Relaxed structures from a DFT study of the reaction OH* + N2H4 → NHNH2* + H2O (surface group's replacement) on hydroxylated wurtzite ZnO(0001), with 5.6 bridging OH per nm²

They can include metastable forms and reference structures, such as a clean host or a free molecule. Learned potentials proposed many of the starting structures, and made any amorphous part.

A slab (H14N2O53Zn48), relaxed in r2SCAN+rVV10 with the first 54 atoms held:
117
Lattice="11.174 0 0 -5.587 9.677 0 0 0 25" pbc="T T F"
H 0.863 1.576 6
H 6.45 1.576 6
H 0.863 4.802 6
H 6.45 4.802 6
H 0.863 8.027 6
H 6.45 8.027 6
O 0.86 1.577 6.964
O 6.447 1.577 6.964
O 3.672 3.197 6.997
O 9.259 3.197 6.997
O 0.86 4.803 6.964
O 6.447 4.803 6.964
O -1.915 6.423 6.997
O 3.672 6.423 6.997
O 0.86 8.028 6.964
O 6.447 8.029 6.964
O -1.915 9.648 6.997
O 3.672 9.648 6.997
Zn 4.475 1.585 7.592
Zn 10.062 1.585 7.592
Zn 1.898 3.19 7.626
Zn 7.486 3.19 7.626
Zn -1.112 4.81 7.592
Zn 4.475 4.81 7.592
Zn -3.688 6.416 7.626
Zn 1.898 6.416 7.626
Zn -1.112 8.036 7.592
Zn 4.475 8.036 7.592
Zn -3.688 9.642 7.626
Zn 1.898 9.642 7.626
O 4.606 1.587 9.586
O 10.193 1.587 9.586
O 1.752 3.179 9.559
O 7.339 3.179 9.559
O -0.981 4.812 9.586
O 4.606 4.812 9.586
O 1.752 6.405 9.559
O 7.339 6.405 9.559
O -0.981 8.038 9.586
O 4.606 8.038 9.586
O -3.836 9.63 9.559
O 1.752 9.63 9.559
Zn 3.638 3.2 10.166
Zn 9.225 3.2 10.166
Zn -1.949 6.425 10.166
Zn 3.638 6.425 10.166
Zn -1.949 9.651 10.166
Zn 3.638 9.651 10.166
Zn 0.864 1.565 10.272
Zn 6.451 1.565 10.272
Zn 0.864 4.791 10.272
Zn 6.451 4.79 10.272
Zn 0.864 8.016 10.272
Zn 6.451 8.016 10.272
O 3.57 3.185 12.133
O 9.163 3.171 12.118
O -2.002 6.394 12.128
O 3.574 6.401 12.123
O -2.002 9.619 12.141
O 3.605 9.622 12.106
O 0.913 1.592 12.232
O 6.451 1.607 12.223
O 0.878 4.819 12.233
O 6.475 4.815 12.233
O 0.875 8.049 12.243
O 6.491 8.028 12.233
Zn 10.159 1.57 12.644
Zn 4.538 1.571 12.689
Zn -1.042 4.781 12.705
Zn 4.559 4.793 12.677
Zn -1.049 7.998 12.705
Zn 4.571 8.007 12.662
Zn 7.392 0.012 12.879
Zn 1.779 6.427 12.941
Zn 1.772 3.22 12.975
Zn 7.372 3.206 12.964
Zn 7.383 6.417 12.985
Zn -3.811 9.645 12.97
O 10.157 1.475 14.549
O 4.491 1.53 14.621
O -1.064 4.677 14.614
O 4.514 4.759 14.601
O 4.538 7.948 14.576
O -1.049 7.924 14.651
O 7.437 0.076 14.875
O 7.384 3.199 14.965
O 1.759 3.283 15.008
O 7.403 6.42 14.987
O 1.768 6.504 14.978
O -3.802 9.661 14.997
Zn 9.31 3.06 15.331
Zn 3.687 3.161 15.333
Zn 3.702 6.369 15.318
Zn 0.767 8.191 15.319
Zn -1.875 9.566 15.318
Zn 3.751 9.572 15.3
Zn 0.697 1.613 15.518
Zn -1.862 6.296 15.459
Zn 6.248 1.614 15.553
Zn 6.258 4.8 15.565
Zn 0.652 4.887 15.6
Zn 6.251 8.007 15.583
O -0.226 9.549 16.65
O 5.255 3.132 16.699
O 5.251 6.321 16.706
O -0.473 2.75 16.825
O 5.175 9.432 16.76
N -0.523 5.945 16.964
H -0.048 6.791 17.272
H -0.738 2.065 17.449
H 4.958 9.101 17.636
H -0.295 9.482 17.606
H 5.133 3.081 17.651
H 5.121 6.223 17.653
H -0.797 4.284 18.02
N -0.898 5.279 18.215
H -1.89 5.438 18.368

A slab (H14N2O53Zn48), relaxed in r2SCAN+rVV10 with the first 54 atoms held:
117
Lattice="11.174 0 0 -5.587 9.677 0 0 0 25" pbc="T T F"
H 0.863 1.576 6
H 6.45 1.576 6
H 0.863 4.802 6
H 6.45 4.801 6
H 0.863 8.027 6
H 6.45 8.027 6
O 0.86 1.577 6.964
O 6.447 1.577 6.964
O 3.672 3.197 6.997
O 9.259 3.197 6.997
O 0.86 4.803 6.964
O 6.447 4.803 6.964
O -1.915 6.423 6.997
O 3.672 6.423 6.997
O 0.86 8.028 6.964
O 6.447 8.029 6.964
O -1.915 9.648 6.997
O 3.672 9.649 6.997
Zn 4.475 1.585 7.592
Zn 10.062 1.585 7.592
Zn 1.898 3.19 7.626
Zn 7.486 3.19 7.626
Zn -1.112 4.81 7.592
Zn 4.475 4.81 7.592
Zn -3.689 6.416 7.626
Zn 1.899 6.416 7.626
Zn -1.112 8.036 7.592
Zn 4.475 8.036 7.592
Zn -3.689 9.642 7.626
Zn 1.898 9.642 7.626
O 4.606 1.587 9.586
O 10.193 1.587 9.586
O 1.751 3.179 9.559
O 7.339 3.179 9.559
O -0.981 4.812 9.586
O 4.606 4.812 9.586
O 1.752 6.405 9.559
O 7.339 6.405 9.559
O -0.981 8.038 9.586
O 4.606 8.038 9.586
O -3.836 9.63 9.559
O 1.751 9.63 9.559
Zn 3.638 3.2 10.166
Zn 9.225 3.2 10.166
Zn -1.949 6.425 10.166
Zn 3.638 6.425 10.166
Zn -1.949 9.651 10.166
Zn 3.638 9.651 10.166
Zn 0.864 1.565 10.272
Zn 6.451 1.565 10.272
Zn 0.864 4.791 10.272
Zn 6.451 4.79 10.272
Zn 0.864 8.016 10.272
Zn 6.451 8.016 10.272
O 3.578 0.023 12.12
O 3.629 3.16 12.131
O 9.175 3.236 12.146
O -2.017 6.421 12.119
O 3.573 6.419 12.122
O 3.592 9.661 12.126
O 0.859 1.564 12.22
O 6.479 4.811 12.225
O 0.901 7.999 12.216
O 6.468 8.004 12.223
O 6.473 1.578 12.251
O 0.877 4.767 12.253
Zn -1.045 8.055 12.581
Zn 10.126 1.608 12.693
Zn -1.041 4.848 12.739
Zn 4.563 4.805 12.668
Zn 4.554 8.032 12.67
Zn 4.577 1.572 12.817
Zn 1.828 3.137 12.906
Zn 1.782 6.386 12.938
Zn -3.821 9.624 12.92
Zn 1.782 9.622 12.919
Zn 7.363 3.209 12.964
Zn 7.37 6.41 12.996
O -1.035 8.126 14.466
O 10.07 1.663 14.627
O 4.494 4.836 14.57
O 4.495 8.053 14.59
O -1.033 4.964 14.701
O 4.611 1.539 14.782
O 1.877 3.067 14.904
O 1.798 9.546 14.924
O -3.855 9.62 14.902
O 7.385 3.246 14.979
O 1.749 6.329 14.997
O 7.392 6.431 14.991
Zn -1.875 3.309 15.333
Zn 3.696 6.432 15.318
Zn -1.953 9.621 15.321
Zn 3.714 9.675 15.303
Zn 3.786 3.215 15.432
Zn 0.784 4.631 15.368
Zn -1.865 6.601 15.412
Zn 0.688 7.972 15.434
Zn 0.665 1.551 15.536
Zn 6.455 1.565 15.541
Zn 6.193 4.849 15.634
Zn 6.232 8.032 15.562
O 10.854 0.048 16.682
O -0.235 3.317 16.666
O 5.213 6.56 16.685
O 5.025 3.696 16.902
N -0.729 7.55 16.921
N -1.362 8.857 17.187
H 5.398 2.912 17.343
O 6.165 1.161 17.417
H -0.651 9.531 17.535
H 10.715 0.043 17.632
H -0.278 3.381 17.624
H 5.119 6.282 17.6
H -0.458 7.159 17.821
H 6.969 1.101 17.939
H -2.099 8.749 17.879
